Calculated properties

Within PET-OMat-S (machine-learned potential), Nb3Sb in Pm-3n (+1.6% uniaxial strain along [001]) is found to have an E_strain of 2.170 meV per atom and a uniaxial tensile stress (negative in compression) of 2.342 GPa.

Within GFN1-xTB (tight binding), Ga3Al2P3As2 in R3m (+1.5% shear strain between [0001] and [1-100]) is found to have an E_strain of 0.472 meV per atom and a τ of 0.451 GPa.

Within GGA-PBE, Ge2Si3C5 in P3m1 (+3% equibiaxial strain in (0001)) is found to have an E_strain of 30.19 meV per atom and a mean biaxial stress (tension positive) of 13.70 GPa.

Within MACE-MPA-0+D3(BJ) (machine-learned potential), Sc4YN5 in R-3m (-1% [0001] uniaxial strain) is found to have an E_strain of 1.469 meV per atom and a uniaxial tensile stress (negative in compression) of -3.970 GPa.

Within GGA-PBEsol, WNb3O8 in P2/m (-3% [010] uniaxial strain) (remark: doubtful) is found to have an E_strain of 10.59 meV per atom.

HfZrGe2O8 in I-4 (-1% biaxial strain in the (001) plane) was studied in MACE-MPA-0+D3(BJ) (machine-learned potential), where its E_strain equals 2.833 meV per atom and its mean biaxial stress (tension positive) equals -4.358 GPa.

Within GGA-PBEsol, YScInN3 in P3m1 (-1.6% biaxial strain in the (10-10) plane) is found to have an E_strain of 8.188 meV per atom and a mean biaxial stress (tension positive) of -6.486 GPa.

rock-salt LaP in Fm-3m (biaxially strained by +3% in the (001) plane, cell otherwise fixed) was studied in GGA-PBE, where its E_strain equals 26.37 meV per atom and its mean biaxial stress (tension positive) equals 4.697 GPa.

Within PET-OMAD-S (machine-learned potential), Sr10Ge3Si3 in F222 (-1.5% biaxial strain in the (100) plane) is found to have an E_strain of 1.995 meV per atom and a mean biaxial stress (tension positive) of -0.848 GPa.

Within SevenNet-0 (machine-learned potential), CdInGaO4 in Imma (-0.75% biaxial strain in the (100) plane) is found to have an E_strain of 1.064 meV per atom and a mean biaxial stress (tension positive) of -1.731 GPa.

Cd7Sn in P4/mmm (+1.5% shear strain between [001] and [100]) was studied in LDA (remark: doubtful), where its E_strain equals -0.184 meV per atom.

Within EAM (force field), Ta3Mo in P4/mmm (-2.25% biaxial strain in the (001) plane, other dimensions held) is found to have an E_strain of 25.51 meV per atom and a mean biaxial stress (tension positive) of -10.98 GPa.